[r2SCAN+rVV10] amorphous Al54La25Y13Hf8 oxynitride with 39% N (remark: a learned potential made the glass): density ρ = 5.017 g/cm³, Young's modulus of elasticity = 118 GPa, mean number of nearest neighbours around a cation = 5.03, average bond length d_avg = 2.158 Å, formation energy per atom = -2.66 eV atom⁻¹
[r2SCAN+rVV10] amorphous Si59Al24Ba17 oxide (remark: a learned potential made the glass): density ρ = 3.075 g/cm³, Young's modulus of elasticity = 68.4 GPa, mean number of nearest neighbours around a cation = 4.67, average bond length d_avg = 2.007 Å, formation energy per atom = -3.12 eV atom⁻¹
[r2SCAN meta-GGA] melt-quenched amorphous Hf23.1Zr9.2La3.2O54.8N9.7 (remark: a learned potential made the glass): DC dielectric constant = 23.7
[r2SCAN with HSE06's shift] melt-quenched amorphous germanium-tellurium-selenium-sulfur (17 at.% Ge, 54 at.% Te, 20 at.% Se and 9 at.% S) (remark: a learned potential made the glass; this method failed a lab check: Tauc gap, between like materials): calculated E_Tauc = 0.804 eV
[r2SCAN meta-GGA] melt-quenched amorphous Zr19Ti8.3La7.3O65.5 (remark: a learned potential made the glass): DC dielectric constant = 24.8
[r2SCAN with HSE06's shift] melt-quenched amorphous gallium-arsenic-tellurium (10 at.% Ga, 16 at.% As and 74 at.% Te) (remark: a learned potential made the glass): refractive index at a wavelength of 1550 nm = 4.555
[r2SCAN meta-GGA] amorphous cobalt-niobium-boron (86 at.% Co, 5 at.% Nb and 9 at.% B) (remark: a learned potential made the glass): density ρ = 8.675 g/cm³, average number of nearest neighbors per atom = 12.4, average bond length d_avg = 2.482 Å, formation energy per atom = 0.0718 eV atom⁻¹
[r2SCAN with HSE06's shift] melt-quenched amorphous Al23.3Si10.5Ca5.1O61.1 (remark: a learned potential made the glass): calculated E_Tauc = 5.93 eV, refractive index at a wavelength of 633 nm = 1.619